Calculated properties

W5Ge3 (space group No. 193), +1% biaxial strain in the (10-10) plane
functional: SevenNet-0 (machine-learned potential)
strain energy: 0.223 meV/atom
mean in-plane stress (negative in compression): 1.710 GPa

inverse perovskite Ba3PbO, -2.4% biaxial strain in the (001) plane, other dimensions held
functional: PBEsol
strain energy: 12.55 meV/atom
mean in-plane stress (negative in compression): -2.728 GPa

RuWO5 (space group No. 38), +0.75% biaxial strain in the (100) plane
functional: PET-OMat-S (machine-learned potential)
strain energy: 2.227 meV/atom
mean in-plane stress (negative in compression): 3.347 GPa

Li2ZnCdP2 (space group No. 115), +2% uniaxial strain along [100]
functional: PBE
strain energy: 2.125 meV/atom
axial stress under uniaxial loading (tensile positive): 1.996 GPa

WIn2B2 (space group No. 44), +2.25% shear strain between [100] and [010]
functional: PET-OMat-S (machine-learned potential)
strain energy: 0.390 meV/atom
σ_shear: 0.389 GPa

CuGaW2O8 (space group P2), +0.75% biaxial strain in the (100) plane
functional: PBEsol
strain energy: 0.898 meV/atom
mean in-plane stress (negative in compression): 2.069 GPa

Si2GeO6 (space group C222), +0.8% uniaxial strain along [100]
functional: PBE+D3
strain energy: 0.299 meV/atom
axial stress under uniaxial loading (tensile positive): 0.840 GPa

CdHgZn2S4 (space group P3m1), -1% biaxial strain in the (0001) plane
functional: Stillinger-Weber (force field)
strain energy: 2.029 meV/atom
mean in-plane stress (negative in compression): -1.469 GPa

Li4CuCoO4 (space group No. 10), -1% biaxial strain in the (001) plane
functional: MACE-MPA-0 (machine-learned potential)
strain energy: 1.345 meV/atom
mean in-plane stress (negative in compression): -2.196 GPa

SrLaFeTiO6 (space group No. 216), +1.5% uniaxial strain along [111], other dimensions held
functional: CHGNet 0.3.0 (machine-learned potential)
strain energy: -1.248 meV/atom
axial stress under uniaxial loading (tensile positive): 1.787 GPa

Ge5Si3 (space group No. 156), +3% biaxial strain in the (0001) plane
functional: Tersoff (force field)
strain energy: 22.25 meV/atom
mean in-plane stress (negative in compression): 5.277 GPa

titania (space group No. 154), +1.6% biaxial strain in the (0001) plane
functional: PBEsol
remark: doubtful: it includes the strain energy of another functional's geometry
strain energy: 4.118 meV/atom